Compound  System  Functional  Remark  Result
the bcc Mo(110) / 3.6 F atoms per nm² / bcc Mo(110) junction  listed from the bottom up, close-packed rows parallel  r²SCAN  this method missed its lab check; an idealized interface  interface-stack work of separation, weakest plane 4.08 J/m²
the Σ43 (335)[1-10] symmetric tilt grain boundary in bcc W  -  GGA-PBEsol  not checked against measurements  work of separation, W_sep 5.77 J/m²
the Σ7 (321)[-111] symmetric tilt grain boundary in fcc Ir  -  GGA-PBEsol  not checked against measurements  work of separation, W_sep 5.04 J/m²
Σ11(441)/(-2-25)[1-10] asymmetric tilt GB in fcc Al  -  GGA-PBEsol  not checked against measurements; a lower structure may exist; the work of separation may be too high; may not be converged  work of separation, W_sep 1.82 J/m²
Σ29 (423)[11-2] symmetric tilt grain boundary in CsCl-type NiAl  -  r²SCAN  not checked against measurements  work of separation, W_sep 3.08 J/m²
the fcc Rh(111) / 7.1 B atoms per nm² / fcc Rh(111) junction  listed from the bottom up, close-packed rows parallel, the two leads twinned  r²SCAN  this method missed its lab check; an idealized interface; it has moments that may be an artifact  interface-stack work of separation, weakest plane 4.05 J/m²
(41-53)-twin boundary in A3-structured Ru  -  r²SCAN  not checked against measurements  work of separation, W_sep 4.65 J/m²
[001] symmetric tilt boundary Σ17(530) in Cu (fcc)  -  r²SCAN  not checked against measurements  work of separation, W_sep 2.93 J/m²
the (411) twin boundary in β-Sn  -  RPBE  not checked against measurements  work of separation, W_sep 0.48 J/m²
Σ17 symmetric tilt grain boundary with boundary plane (334) and tilt axis [1-10] in RuAl (CsCl structure)  -  r²SCAN  not checked against measurements  work of separation, W_sep 4.07 J/m²
the MnP-type NiSi(010) / 15.8 O atoms per nm² / MnP-type NiSi(010) junction  listed from the bottom up, close-packed rows parallel  r²SCAN  this method missed its lab check; an idealized interface; the parted faces rebuild; a lower structure may exist  interface-stack work of separation, weakest plane 0.86 J/m²
Σ41 (540)[001] symmetric tilt grain boundary in rock-salt TiN  -  RPBE  not checked against measurements; a lower structure may exist  work of separation, W_sep 1.94 J/m²
the C11b MoSi2(110) / 7.1 B atoms per nm² / C11b MoSi2(110) junction  listed from the bottom up, close-packed rows parallel  r²SCAN  this method missed its lab check; an idealized interface; a lower structure may exist  interface-stack work of separation, weakest plane 3.41 J/m²
rock-salt TiC Σ3 (55-1)/(117)[1-10] asymmetric tilt grain boundary  -  RPBE  not checked against measurements  work of separation, W_sep 3.02 J/m²
Σ3 (111)[1-10] symmetric tilt grain boundary in bcc Ta  -  r²SCAN  not checked against measurements; a lower structure may exist; may depend on the cell's size  work of separation, W_sep 4.56 J/m²
(211) twin boundary in C11b-structured WSi₂  -  GGA-PBEsol  not checked against measurements  work of separation, W_sep 3.68 J/m²